{"formula": "bixbyite In2O3", "sg": "Ia-3", "case": "Ga on In's site next to a vacancy of In, on the In site with 6 O neighbours at a mean 2.19 Å and the In site with 6 O neighbours at a mean 2.19 Å, net spin 1 μB at charge 0 and 0 μB at charge -1", "xc": "HSE06 hybrid DFT", "remark": "a lower electronic state was found; the host also self-traps holes; such energies were too low in their lab check", "vertical PL energy, valence band hole captured by the defect at q = -1 [eV]": 0.81}